DFT results

compound, symmetry, case, method, remark, result
"rearranged, initially bare m-HfO2(001) slab with O replaced at an areal density of 11.4 nm⁻² by 2 F per O", -, surface area of 1.05 nm² per cell, HSE06//r2SCAN+rVV10, "a rebuilt layer, which a real surface needn't reach", highest occupied energy level in the top half of the slab with respect to vacuum -8.72 eV; E_LUMO − E_vac for the upper half of the slab -2.42 eV
gas-phase reaction Zn(CF3)Cl → Zn(CF3) + Cl, -, -, r2SCAN-D4//PBE0-D3(BJ), -, enthalpy of bond dissociation at 298 K 435.9 kJ mol⁻¹
amorphous In-Ga-Zn oxide (In:Ga:Zn = 5:1:6), -, "In atom (bonded to 6 O; to 5 O without the defect; 3.56 Å from the defect) at an O vacancy holding one H (charge -1; as H on metal; the missing O was bonded to 3 In; nearest metals In at 1.9 Å, In at 2.2 Å, In at 2.4 Å, In at 2.5 Å and Ga at 3.6 Å)", r2SCAN, "not checked against measurements; a learned potential made the glass; it may ionize in a larger cell; metals trap two of the electrons, and in HSE06 such forms are almost never as stable as charge +1; includes a lasting rearrangement of the glass; without the cell's charged background, about 0.2 eV higher per unit of positive charge; with the core hole its sign may differ", initial-state contribution to the In 1s binding energy shift from the average over In atoms in the defect-free film -0.23 eV; initial-state chemical shift of the In 1s XPS binding energy from the same atom's defect-free value -0.42 eV
2H-tungsten(IV) sulfide, -, interstitial titanium (Ti_i), r2SCAN+rVV10, the spin is unsure; a lower state may be missing, "number of unpaired electrons in the +2 charge state 2; number of unpaired electrons in the +1 charge state 3; number of unpaired electrons in the 0 charge state 4; local magnetic moment on the Ti atom in charge state +2, within its PAW sphere 1.50 μ_B; local magnetic moment on the Ti atom in charge state +1, within its PAW sphere 1.79 μ_B; local magnetic moment on the Ti atom in charge state 0, within its PAW sphere 1.81 μ_B"
V_O in a-In-Ga-Zn-O (In:Ga:Zn = 1:3:6), -, model 5 (154 atoms/cell), DD-PBE0 + transition-state theory with r2SCAN prefactors, a learned potential made the glass; not checked against measurements, "diffusion activation energy of the defect (charge state +2, 100–400 °C) 1.63 eV; log₁₀(D₀ / cm² s⁻¹) for charge state +2, 100–400 °C -1.1"
"AbA-BaB-stacked bilayer of Janus H-WSTe (S-W-Te, bottom to top) on MoSe2", -, "bottom-up stacking notation, uppercase anions, strained into a commensurate 1×1 cell", rev-vdW-DF2, not checked against measurements, "out-of-plane potential difference (top minus bottom, in vacuum) 1381.3 mV; interlayer C-mode frequency (rigid-layer approximation) 15.5 cm^-1; wavenumber of the rigid-layer breathing mode 29.3 cm^-1"
elementary step C2H2_ad → 2 CH_ad on Ir(111) with a Zn precoverage of 15.5 × 10¹⁴ atoms/cm², -, in-plane cell area 1.03 nm², RPBE//rev-vdW-DF2, not checked against measurements, "surface reaction energy ΔE, each adsorbate in its own cell 1.88 eV"
cubic nickel monoaluminide (NiAl), Pm-3m, "interstitial bromine diffusion, exposed to HBr and H2 at 1 bar each, extrapolated from infinite dilution, ignoring compound formation", PBEsol + harmonic transition-state theory on rescaled r2SCAN geometries and vibrations, "not checked against measurements; the small cell strains the interstitial, raising its energy; the small cell strains the saddle, raising its energy", base-10 logarithm of the permeability in atoms per meter per second at 100 °C -90.0; base-10 logarithm of the permeability in atoms per meter per second at 400 °C -42.3; base-10 logarithm of the permeability in atoms per meter per second at 800 °C -20.1
isolated neutral Sc–Ti diatomic system, -, "lowest electronic state found, relative to the separated-atom limit", scalar-relativistic MP2, "not checked against measurements; less sure, as one determinant describes the pair poorly", E_int at R = 2 Å 0.939 eV
P21/c HfO2 with 6.25% of the cations replaced by La and 6.25% by Ta, -, "epitaxially strained to the (001) plane of the polar phase at -2% biaxial strain, in its own lowest-energy orientation, single Hf28La2Ta2O64 SQS", LDA, not checked against measurements, pseudocubic short-axis length 4.917 angstrom; second-longest pseudocubic lattice parameter 5.099 angstrom; maximum pseudocubic lattice parameter 5.316 angstrom
surface obtained from bare a-InGaZnO4 by exchanging 7.7 O per nm² for 2 Cl apiece, -, "reaction O(surface) + Cl2(g) → 2 Cl(surface) + 1/2 O2(g), surface area of 1.16 nm² per cell", rev-vdW-DF2//r2SCAN+rVV10, "not checked against measurements; a rebuilt layer, which a real surface needn't reach; one patch of a glass that a learned potential made", "coverage-averaged reaction energy, 0 → this coverage -0.99 eV"
intermediate in the aqueous cleavage of the Si-N bond of Si(OH)2-NH in the ring Si(OH)2NH(SiH2NH) (a cluster model of silicon nitride) by H3PO4, -, "3 further explicit waters, etchant at 1 mol/L, associative path; at this point: adduct", B3LYP-D4/C-PCM, -, Si–N(leaving group) distance 2.077 angstrom
isolated neutral Co–Pd diatomic system, -, "b = 0 trajectory on the lowest electronic state found, as a function of relative translational energy", scalar-relativistic MP2, "not checked against measurements; less sure, as one determinant describes the pair poorly", apsis of the collision at 3 eV 1.706 angstrom; apsis of the collision at 10 eV 1.499 angstrom
adsorbate-free W(110), -, "C atom (in C2H5; bonded to 2 H and C, and to 3 W of the surface; one of 2 alike) of reacted AlEt3 (split into C2H5Al (on W) and 2 × C2H5 (on W)), adsorption density 0.88 nm⁻²", r2SCAN on r2SCAN+rVV10 geometries, other products may be lower, "ground-state partial charge on C from Bader analysis -0.53 e; final-state Bader charge of C, including the core-hole charge -1.24 e; ΔN_Bader of the adsorbate (core-hole state minus ground state, overestimates charge transfer) 0.70; range of initial-state C 1s core-level shifts among like atoms (max − min) 0.14 eV"
formation of the SiCl3⁺/GaCl2⁻ ion pair in electron collisions with free Ga(SiCl3)Cl2 molecules, -, -, r2SCAN-D4//ωB97X-D3(BJ), not checked against measurements, minimum energy thermochemically required for the reaction at 0 K 7.68 eV
Bi_4 cluster on monolayer WSe2, -, "lowest-energy isomer identified, without surface reaction", rev-vdW-DF2, the same calculation in r2SCAN+rVV10 missed its lab check, "energy per atom to break the cluster up completely into isolated adatoms on the surface 2.06 eV; energy required to detach a single atom from the cluster onto the bare surface as an isolated adatom 3.36 eV; per-atom atomisation energy of the adsorbed cluster into gas-phase atoms, leaving the clean slab 2.40 eV; fragmentation energy into adsorbed clusters of 2 and 2 atoms 2.92 eV"
hexagonal elemental ruthenium (Ru), P63/mmc, boron interstitial at a coherent twin boundary (CTB) lying on (10-11), r2SCAN, not checked against measurements, "segregation energy for the most stable site in the planar fault, with negative values meaning binding -0.476 eV"
Ba-substituted perovskite SrZrO3 (2 Ba on Sr sites per 8 formula units), -, "single quasirandom supercell, lattice fixed at its zero-stress parameters, P21/m phase, a ≤ b ≤ c in pseudocubic notation, single-domain state at 0 K", r2SCAN+rVV10 with PBEsol's Born charges and ε∞, not checked against measurements, relative permittivity εr in the b direction from the D–E chord between ±1 MV/cm 40.5; induced polarisation along the b axis at 1 MV/cm 3.50 μC cm⁻²; charged energy density for a b-axis field of 1 MV/cm 1.73 J/cm³
clean molybdenum (110) surface, -, "reaction C4H10O3P* → C4H10O2P* + O* at a full inhibitor layer of butylphosphonic acid (bound by BuPO3H2 → PC4H10O3* + ½ H2; 5.9 per nm²), A = 1.54 nm² per cell", optB88-vdW//r2SCAN+rVV10, r2SCAN+rVV10 missed its lab check on layers' densities and losses; other bonds change too; the products may lie far above their lowest places, energy of reaction to the adsorbed products 0.12 eV
gaseous TaCl(OH)⁻, -, "triplet, anion of: chloro(hydroxo)tantalum", B2GP-PLYP-D3(BJ)//ωB97X-D3(BJ), "the singlet is spin-contaminated, so the true gap is probably about twice this; a ground state's spin is unsure", E(singlet) − E(triplet) 0.20 eV
amorphous SiO2 with 4.1 OH per 100 Å² of surface, -, "reaction O-H* + MoO2Cl2 → O-MoO2Cl* + HCl at a full inhibitor layer of butylphosphonic acid (bound by BuPO3H2 + OH* → PC4H10O3* + H2O; 3.4 per nm²), lateral cell area 1.45 nm², under 10 Pa of gas", transition-state theory on r2SCAN+rVV10, not checked against measurements; an unconfirmed saddle; one patch of a glass that a learned potential made; the separated products may be too high; the slab has a lower form; with estimated vibrations, "log10 of the net rate per site in s⁻¹ at 250 °C, ignoring competing reactions -12.5; log10 of the net rate per site in s⁻¹ at 400 °C, ignoring competing reactions -9.8; log10 of the net rate per site in s⁻¹ at 550 °C, ignoring competing reactions -8.0"
the reaction MoF3* → MoF2* + F* on Si-terminated tetragonal MoSi2(112), -, -, harmonic transition-state theory on rev-vdW-DF2, this method missed its lab check on barriers; further bonds break past the saddle, log₁₀ of the forward rate constant kf (s⁻¹) at 200 °C 12.3; log₁₀ of the forward rate constant kf (s⁻¹) at 300 °C 12.5; log₁₀ of the forward rate constant kf (s⁻¹) at 400 °C 12.5
perovskite SrTiO3 with 1 Zr for Ti in 4 formula units, -, "(001) film at -1% biaxial strain, space group P1, pseudocubic axes a ≤ b, single domain at 0 K and fixed strain", PBEsol, "the same calculation in r2SCAN+rVV10 missed its lab check; a very soft mode makes the permittivity uncertain normal to the film; for one orientation of the dopants; the cell is polar, so this may be a frozen ferroelectric's response; its symmetry isn't settled; omits the quantum motion that keeps real SrTiO3 non-polar", mean static relative permittivity 161; static relative permittivity along the film normal 50.1; a-axis static dielectric constant 211; static permittivity in the b direction 221; static dielectric constant along c 50.0
reaction Co(iPr-amd)2* + O* → Co(CH3CH(CH2)NC(CH3)NCH(CH3)CH3)(iPr-amd)* + OH* on Co(0001), -, "iPr-amd: N,N'-diisopropylacetamidinate", harmonic transition-state theory on rev-vdW-DF2, "this method missed its lab check on barriers; the barrier may be far too high, as the path may not begin at the reactant's lowest pose", "log10 of the forward reaction rate per site in s⁻¹ at unit coverages and 200 °C -6.3; log10 of the forward reaction rate per site in s⁻¹ at unit coverages and 300 °C -3.3; log10 of the forward reaction rate per site in s⁻¹ at unit coverages and 400 °C -1.2; 300 °C reverse rate constant per site at unit coverages, log10(k/s⁻¹) -4.4"
"solution-phase oxidation by HO2⁻ of the Si–Si linkage in SiH2(OH)–SiH2F (a cluster mimicking silicon, with water as solvent)", -, "3 additional explicit water molecules, 1 M etchant, stepwise oxidation", PBE0-D3(BJ)/SMD//B3LYP-D4, this method missed its lab check, "reactant-complex free energy at 25 °C, referenced to the free reactants -21.8 kJ mol⁻¹; free energy of TS1 with respect to the isolated reactants at 25 °C (Si–O formation with 2 H transfers) -7.2 kJ mol⁻¹; relative Gibbs energy of the intermediate (bond unbroken, 25 °C, separated reactants = 0) -36.1 kJ mol⁻¹; relative free energy ΔG of transition state 2 (3 H transfers accompanying Si–O formation and rupture of Si–Si and O–O) at 25 °C with the separated reactants taken as zero -14.9 kJ mol⁻¹; ΔG(separated reactants → product complex) at 25 °C -573.3 kJ mol⁻¹"
the aqueous cleavage of the Si-Br bond of Si(SiH3)3-Br (a cluster model of silicon after a halogen's etch) by acid hydrolysis with H3O⁺, -, "3 further explicit waters, etchant at 1 mol/L, associative path", B3LYP-D4/C-PCM, "this method missed its lab check; rough, as its top isn't a saddle; probably too high, as the hydronium must stay beside the bond", Gibbs energy change at 25 °C on going from the structure at the foot of the ωB97M-V barrier to the one at its top 90.5 kJ mol⁻¹
hexagonal SnGaSr, P63/mmc, cell and coordinates from the r²SCAN meta-GGA, r2SCAN + SOC + Boltzmann transport with a constant mean free path, the same calculation in r2SCAN missed its lab check; so anisotropic that a polycrystal's value can lie far from the mean, "ordinary Hall coefficient for B ∥ a and ωcτ ≪ 1 at 295 K (RH < 0 for electrons) -26.6 ×10⁻¹⁰ m³/C; 295 K low-field ordinary Hall coefficient (B along c, electrons negative, holes positive) -3.20 ×10⁻¹⁰ m³/C; ordinary ⟨RH⟩ (295 K, B → 0, orientation average) -18.8 ×10⁻¹⁰ m³/C"
Hf0.5Zr0.5O2 (polar orthorhombic Pca2₁) doped with Ca on 6.25% of the cation sublattice and charge-balanced by vacancies on 3.12% of O sites, -, "(001) film, εxx = εyy = +2%, single SQS cell (Hf15Zr15Ca2O62)", r2SCAN+rVV10, -, density (ρ) 7.635 g/cm3; ω_eff of the polar phonons 281 cm^-1
formation of Al(N(CH3)2)3Br* and TiBr3* from Al(N(CH3)2)3* and TiBr4* on the Al termination of γ-TiAl(110), -, -, harmonic transition-state theory on optB88-vdW//rev-vdW-DF2, the same calculation in rev-vdW-DF2 missed its lab check on barriers; the program warned about an electronic state, "log10 of the forward reaction rate per site in s⁻¹ at unit coverages and 200 °C 3.7; log10 of the forward reaction rate per site in s⁻¹ at unit coverages and 300 °C 5.3; log10 of the forward reaction rate per site in s⁻¹ at unit coverages and 400 °C 6.5; 300 °C reverse rate constant per site at unit coverages, log10(k/s⁻¹) 7.8"
monoclinic (P21/c) ZrO2 with Ga on 12.5% of the cation sites and Nb on 12.5% of the cation sites, -, "stress-free, one quasi-random Zr24Ga4Nb4O64 cell", LDA, not checked against measurements, pseudocubic short-axis length 5.035 angstrom; second-longest pseudocubic lattice parameter 5.092 angstrom; maximum pseudocubic lattice parameter 5.245 angstrom
Zr(CH3NCH2) adsorbed on Si-terminated ZrSi2(021) (axes c < a < b), -, -, rev-vdW-DF2, this method missed its lab check, "formation energy ΔEf with respect to solid zirconium and gaseous CH4, NH3 and H2 0.77 eV"
cubic elemental silicon (Si), Fd-3m, "decohesion at a (111) layer of lead atoms substituting for silicon, Γ_Pb = 1.95 nm⁻² (1 per 4 primitive 2D cells), cell charge q = 0, cut between atomic planes spaced by 2.36 Å, post-cleavage state with Pb on the geometry-optimized surface", r2SCAN, may depend on the slab's thickness; may be a surface state, ionization energy from the highest occupied level of the Pb-containing surface 4.37 eV